CaF2 in Fm-3m, Sc migration by the vacancy mechanism, path: the lowest for long-range travel, on Ca's site, paired with a vacancy of Ca, charge -1
functional: r2SCAN
remark: not checked against measurements
lowest principal value of the saddle's elastic dipole less the ground state's orientation average (positive if it expands the crystal): 5.9 eV
middle principal value of the saddle's elastic dipole less the ground state's orientation average (positive if it expands the crystal): 13.3 eV
highest principal value of the saddle's elastic dipole less the ground state's orientation average (positive if it expands the crystal): 14.8 eV

Hf(CH3) adsorbed on Si-terminated HfSi(210) (axes b < c < a)
functional: rev-vdW-DF2
net Bader charge on the adsorbate: 0.33 e
work function change on adsorption (one adsorbate per 1.07 nm²): -0.68 eV
highest harmonic wavenumber of the adsorbate: 2895 cm-1

Ge-substituted BP (F-43m, 1.56% Ge occupancy on the B site, 6.7×10²⁰ cm⁻³), periodically repeated neutral dopants, lattice constants fixed at the undoped r2SCAN values, no SOC
functional: r2SCAN
remark: the same calculation in HSE06 missed its lab check
Fermi level above the valence band edge: 1.536 eV
optical effective mass of the electrons: 0.376 m_e
unscreened plasma energy: 1.57 eV

loss of one I atom from adsorbed CH3CH2I to the Ru(0001) surface, leaving C2H5* and I*, at an iodine precoverage of 4.9 atoms per nm², surface cell area 1.02 nm²
functional: RPBE//rev-vdW-DF2
remark: further bonds break past the saddle
reverse activation barrier from the separately adsorbed products: 0.70 eV
energy of the transition state less that on the clean surface, both relative to the gas: 1.31 eV

alpha-cristobalite SiO2 (101) surface carrying 4.9 × 10¹⁴ single silanols/cm², band of the O-H stretch of weakly hydrogen-bonded OH bonded to Si (the lower in wavenumber of 2 such; one mode per cell) at the reacting site before the step Ga-O-H* + HfCl4 → Ga-O-HfCl3* + HCl (earlier: GaMe3 binds at O-H and loses Me as CH4, then H2O replaces the grafted group's Me with OH, releasing CH4 (twice)), cell area 1.6 nm²
functional: PBEsol
remark: another conformer than in r2SCAN+rVV10
mean length of the stretching bonds: 0.984 Å

an extra Li atom in amorphous W36Si14N50, relaxed from the largest voids, mean over sites
functional: RPBE on r2SCAN geometries
remark: not checked against measurements; a learned potential made the glass; an estimate, as the glass settled further at some sites
solution energy (against bulk Li): -1.45 eV

Ge, Si_{Ge}–N_{Ge} complex, at the measured lattice, charge -1, Cs symmetry, atom: the defect's Si, with 1 N and 3 Ge as neighbours
functional: r2SCAN
single-atom (Einstein) wavenumber (stiffest axis, with all other atoms held): 429 cm-1
single-atom (Einstein) wavenumber (middle axis, with all other atoms held): 337 cm-1
single-atom (Einstein) wavenumber (softest axis, with all other atoms held): 323 cm-1

gas-phase reaction CH2CCHCHCHCCH → CH2CCCHCHCCH + H
functional: r2SCAN+rVV10//PBE0-D3(BJ)
remark: not checked against measurements
reaction enthalpy at 298 K: 326.8 kJ/mol

the intermediate in the aqueous cleavage of the Si-O bond of Si(CH3)2(OH)-OSi(OH)3 (a cluster model of a low-k organosilicate) by HF2⁻, 3 further explicit waters, etchant at 1 mol/L, associative path; at this point: adduct
functional: B3LYP-D4/C-PCM
Si-O distance (bond to the leaving group): 1.675 Å
Si-F distance (new bond): 1.805 Å
angle between the new bond and the bond to the leaving group: 91 degrees

gaseous W(O)Me, name: methyloxotungsten
functional: G0W0@ωB97X-D3(BJ)//ωB97X-D3(BJ)
remark: not checked against measurements
binding energy of occupied level 7 (counted from the highest, with levels of like energy grouped): 12.9 eV
binding energy of occupied level 8 (counted from the highest, with levels of like energy grouped): 13.0 eV
binding energy of occupied level 9 (counted from the highest, with levels of like energy grouped): 14.3 eV
binding energy of occupied level 10 (counted from the highest, with levels of like energy grouped): 14.4 eV
binding energy of occupied level 11 (counted from the highest, with levels of like energy grouped): 22.1 eV
binding energy of occupied level 12 (counted from the highest, with levels of like energy grouped): 27.9 eV

bare Ta(110), ordered monolayer of the thiol C11H22S (R-SH → RS* + ½ H2, R = undec-10-enyl), 4.35 molecules per nm², 1 per cell
functional: optB88-vdW on rev-vdW-DF2 geometries
remark: not checked against measurements
reaction energy per molecule (from the uncoated surface and the gas, negative if favourable): -3.84 eV

C on O's site with added H near the interface of amorphous Al2O3 on β-Ga2O3(-201), distance into β-Ga2O3 from interface 1: 0.8 Å
functional: HSE06
remark: one site in one model; a metastable level; the passivant doesn't stay bonded at the defect; the defect moves or rebonds away from this site; an unsure charge correction; this method missed its lab check
transition level above valence band of β-Ga2O3 (+7/+6): 3.82 eV

Si(111) terminated with one Br per outermost Si atom, etch step (*Si)3SiBr + Cl(g) → Si-Cl-Si, with the radical bridging the two atoms whose bond has parted (Cl• breaking the Si-Si back bond), 1.15 nm² surface cell
functional: HSE06-D3(BJ)//r2SCAN+rVV10
remark: this method missed its lab check on barriers; a higher saddle may lie on the way; a lower path may exist; any barrier to the etchant's arrival is left out; semilocal DFT tends to lower or remove radicals' barriers; the saddle covers only a later part of the step; without the halogen atom's spin-orbit coupling
transition-state energy (relative to the separated reactants): 0.66 eV

interstitial-type H defect near the interface of an orthorhombic Hf0.5Zr0.5O2(100) layer on non-crystalline Al2O3, 0.2 Å into the orthorhombic Hf0.5Zr0.5O2 from interface 2, bonded to 1 O at charge +1, bonded to 1 Al at charge -1, Fermi level at the VBM of orthorhombic Hf0.5Zr0.5O2, against H2 molecules
functional: HSE06
remark: one site in one model; its depth differs with its charge; not checked against measurements
formation energy (charge -1): 4.61 eV

hydroxylated α-Al2O3(0001), with 15.3 bridging OH per nm², band of the torsion of CH3 bonded to Si (mixed with the skeletal bend at OH bonded to two Al; skeletal bend at Al bonded to six O; 4 modes per cell) at the reacting site before the step O-SiMe3* + AlMe3 → O-AlMe2* + SiMe4 (earlier: SiMe3(NMe2) binds at O-H and loses NMe2 as HNMe2), 1.4 nm² cell
functional: PBEsol
remark: not checked against measurements; less sure, as it couples to atoms that were held; rough, from few k-points
infrared intensity (per cell, summed over both in-plane directions): 27 km/mol

Ca-doped polar orthorhombic Hf0.5Zr0.5O2 (Pca2₁) with Ca on 6.25% of cation sites and charge-compensating vacancies on 3.12% of O sites, (001) film, 0% biaxial strain, Hf15Zr15Ca2O62 SQS cell, homogeneous polarization switching via Pbcm with O crossing the cation planes
functional: r2SCAN
remark: the same calculation in r2SCAN+rVV10 missed its lab check; real films switch at far lower fields
intrinsic coercive field from the path's steepest slope (forward): 18.7 MV/cm
intrinsic coercive field from the path's steepest slope (backward): 18.8 MV/cm

monoclinic HfO2 in P2_1/c, La_{Hf}–Al_{Hf} complex, charge -2, atom: Hf with 7 O at 2.06 to 2.30 Å, 3.3 Å from the defect
functional: HSE06 ΔSCF on r2SCAN geometries
remark: such values missed their lab check, which had only other elements; the frozen core may make Hf's shifts 10 to 20% too large
core-level Hf 4f binding-energy shift (relative to the perfect crystal): -0.74 eV

surface reaction cyclo[C(CH2CH3)(SiI2)CHCHCHCH](ads) → EtCp(ads) + SiI2(ads) on CoSi2(110) with mixed Co/Si termination
functional: optB88-vdW//rev-vdW-DF2
remark: not checked against measurements; an adsorbate has partly split
reaction energy (each species adsorbed separately): -0.05 eV

α-quartz GeO2 in P3121, Y on Ge's site next to a vacancy of O, charge 0, spin 1/2, about C1 symmetry, nucleus: Y with 6 O at 2.07 to 3.01 Å, part of the defect, 3.47 Å from the atom with the most spin
functional: PBEsol on HSE06 geometries
remark: this charge is never the stable one
net spin on the atom (in its Voronoi cell): 0.004 electrons

clean Si(001)-2×1 (4-dimer supercell), neutral Al atom on Si's site, 1.18 nm² surface cell
functional: HSE06-D3(BJ)//r2SCAN+rVV10
remark: r2SCAN+rVV10 missed its lab check; includes a rearrangement of the surface; may include the trapping of the dopant's carrier
segregation energy from the ninth atomic layer to the second atomic layer (negative if favourable): -0.86 eV

Si2N2O in Cmc21, Co on Si's site, net spin 4 μB at charge -1 and 3 μB at charge -2
functional: DD-r2SCAN
remark: such values missed their lab check
vertical emission energy if radiative (electron capture at charge -1): 2.99 eV
vertical photoionization energy (electron release from charge -2): 4.65 eV
vertical emission energy if radiative (hole capture at charge -2): 3.40 eV
vertical photoionization energy (hole release from charge -1): 5.06 eV

bare rutile TiO2(110), ordered monolayer of the phosphonic acid C6H6F9O3P (R-PO(OH)2 → RPO3H* + H*, R = 1H,1H,2H,2H-perfluorohexyl, H* on a surface anion), 3.49 molecules per nm², 2 per cell
functional: r2SCAN+rVV10 on rev-vdW-DF2 geometries
remark: this kind of calculation missed its lab check; sensitive to the slab's thickness; such changes were mostly too negative; protons moved, so the layer isn't quite the equation's product
change in work function on coating (the step in the vacuum level, with no band bending): 0.09 eV

aqueous conversion of [Ge(H3SiO4)2(OH)4]²⁻ (octahedral, singlet, ligand bound by 2 O, protonated at O ×6) to [Ge(H2SiO4)(H3SiO4)(OH)3]²⁻ (trigonal bipyramidal, singlet, ligand bound by 2 O, protonated at O ×5), balanced by liquid water; ligand, in any protonation state: silicate
functional: PBE0-D3(BJ)/SMD//B3LYP-D4 with no outer waters
remark: not checked against measurements
standard Gibbs energy change at 25 °C: -6.1 kJ/mol

a single Ru adatom at an A step (with a square microfacet) of Pd(111)
functional: transition-state theory on r2SCAN+rVV10 with PBEsol's prefactor
remark: this method missed its lab check on barriers; the adatom is metastable, as it's lower once it enters or rearranges the surface; the slab's magnetism may be an artefact
rate per path of hopping on the terrace (25 °C): 9.7e+10 s⁻¹

near-interface B–H complex (B on the Si site) in Si3N4/Si(001), in the silicon, 0.7 Å away from interface 1
functional: HSE06
remark: one site in one model
net spin moment (charge state +1): 1 μB
largest Hirshfeld spin of one atom, on Si (charge state +1): 0.19 μB

amorphous Ga-Zn-O with Ga:Zn = 1:2, O atom (bonded to 4 Zn; 2.56 Å from the defect) at an O vacancy holding one H (charge +1; as H on metal; the missing O was bonded to 4 Zn; nearest metals Zn at 1.7 Å, Zn at 1.9 Å, Zn at 2.1 Å, Zn at 2.4 Å and Zn at 3.4 Å)
functional: r2SCAN
remark: not checked against measurements; a learned potential made the glass; without the cell's charged background, about 0.2 eV higher per unit of positive charge; with the core hole its sign may differ
initial-state O 1s binding-energy shift (relative to its element's mean in the defect-free film): 0.02 eV
initial-state O 1s binding-energy shift (relative to the same atom without the defect): 0.44 eV

C in Fd-3m, Mo on C's site, charge +1, spin 1/2, about C2v symmetry, nucleus: Mo with 12 C at 1.85 to 2.57 Å, part of the defect and with the most spin
functional: PBEsol on HSE06 geometries
remark: transition-metal guests' couplings missed their lab check; the orbital term is left out, and may be large
isotropic ⁹⁵Mo hyperfine coupling a: 37.3 MHz
axial ⁹⁵Mo hyperfine coupling b (A∥ = a + 2b): 28.4 MHz

amorphous indium zinc oxide (In:Zn = 1:3 in atomic ratio) with interstitial oxygen, charge -1, with O bonded to Zn at 1.93 Å, Zn at 2.04 Å, In at 2.24 Å, In at 2.25 Å
functional: r2SCAN
remark: a learned potential made the glass
Bader charge of that O: -1.14 e

the gas-phase abstraction Mo((CH3)3CN)2Cl2 + OH → Mo(CH3C(CH2)(CH3)N)((CH3)3CN)Cl2 + H2O
functional: PBE0-D3(BJ)//ωB97X-D3(BJ)
remark: the same calculation in ωB97M-V missed its lab check on transition metals' reaction enthalpies; a species has a lower, rearranged form
reaction enthalpy at 298 K: -64.0 kJ/mol

uncovered GaP (110) crystal face, etch step *PH2 + *PH → *P + PH3(g) (PH3 forming from PH2 and a neighbouring PH; once the site has reacted with 3 HBr), 1.25 nm² surface cell
functional: transition-state theory on RPBE//r2SCAN+rVV10
remark: not checked against measurements; the initial surface may have a lower form
log10 of the rate constant of crossing the barrier in s⁻¹ (25 °C): -15.4
log10 of the rate constant of crossing the barrier in s⁻¹ (250 °C): -2.8
log10 of the rate constant of crossing the barrier in s⁻¹ (600 °C): 3.9

dissociation of adsorbed C2H6 into adsorbed C2H5 and H on Ir(100)
functional: harmonic transition-state theory on rev-vdW-DF2
remark: this method missed its lab check on barriers
log10 of the forward rate constant in s⁻¹ (200 °C): 9.4
log10 of the forward rate constant in s⁻¹ (300 °C): 9.8
log10 of the forward rate constant in s⁻¹ (400 °C): 10.1
log10 of the backward rate constant in s⁻¹ (300 °C, per site at unit coverages): 6.5
log10 of the reaction probability per collision from the gas (300 °C): -1.7

GaN:Ca,Ge (4.17 and 4.17 cat%, respectively), layered hexagonal structure with the layers fixed flat, cell and ions relaxed to zero stress, single Ga44Ca2Ge2N48 SQS cell
functional: r2SCAN+rVV10
remark: not checked against measurements
lattice constant a: 3.332 Å
lattice constant c: 4.674 Å